First-principles data

formula, system, theory, remark, potential energy (relative to the slab at rest and the projectile far away) [eV]
(2×1)-reconstructed silicon (100) surface with one fluorine atom bonded to each dimer atom, "one impact of a neutral 5 eV H atom, incident along the normal, on a line that passes 1.31 Å from Si 2.5 Å below the top and 0.63 Å from Si 3.9 Å below the top, slab at 0 K, at the moment of the greatest force on the projectile", r2SCAN, "not checked against measurements; one trajectory, not a mean", 4.34
Pt(111) without adsorbates, "one impact of a neutral 6.8 eV Xe atom, configuration of maximum force on the projectile, approach at 30° from perpendicular, extrapolated incoming path passing two first-layer Pt atoms at 1.91 and 0.58 Å, target temperature 0 K", r2SCAN, "not checked against measurements; one trajectory, not a mean", 3.65
graphite cut parallel to the (0001) plane, "one impact of a neutral 5 eV Ar atom, configuration of maximum force on the projectile, approach at 60° from perpendicular, extrapolated incoming path passing two first-layer C atoms at 1.80 and 0.95 Å, target temperature 0 K", RPBE on r2SCAN geometries, "not checked against measurements; one trajectory, not a mean", 1.04
Ru(0001) without adsorbates, "one impact of a neutral 5 eV H atom, incident perpendicular to a 0 K slab, targeted 0.1 Å from the uppermost Ru atom, undeflected path passing 0.10 Å from a top Ru atom and 1.48 Å from one 2.0 Å below the top, at the instant of peak force on the projectile", RPBE on r2SCAN geometries, "not checked against measurements; one trajectory, not a mean; leaves out the loss to the electrons, which may be larger", 5.27
W(100) without adsorbates, "one impact of a neutral 15 eV He atom, incident along the normal, on a line that passes 1.08 Å from W at the top and 1.44 Å from W 1.5 Å below the top, slab at 0 K, at the moment of the greatest force on the projectile", r2SCAN+rVV10 on r2SCAN geometries, "not checked against measurements; one trajectory, not a mean", 11.72
"Si₃N₄ (amorphous, rearranged, with NH₂ and NH)", "one impact of a neutral 15 eV Ar atom, incident along the normal, aimed at a point 0.1 Å from the middle of the widest gap between the top atoms, on a line that passes 1.87 Å from H 2.1 Å below the top and 0.54 Å from N 3.1 Å below the top, slab at 0 K, at the moment of the greatest force on the projectile", PBEsol on r2SCAN geometries, "not checked against measurements; one trajectory, not a mean; a learned potential made the glass", 5.70
bare Cu(111), "one impact of a neutral 25 eV Ar atom, incident along the normal, on a line that passes 0.71 Å from Cu at the top and 1.90 Å from Cu at the top, slab at 0 K, at the moment of the greatest force on the projectile", RPBE on r2SCAN geometries, "not checked against measurements; one trajectory, not a mean", 14.94
clean (-111) surface of monoclinic HfO₂, "one impact of a neutral 35 eV Ar atom, incident along the normal, aimed at a point 0.1 Å from the highest atom, which is O, on a line that passes 0.10 Å from O at the top and 1.82 Å from Hf 0.9 Å below the top, slab at 0 K, at the moment of the greatest force on the projectile", RPBE on r2SCAN geometries, "not checked against measurements; one trajectory, not a mean", 15.28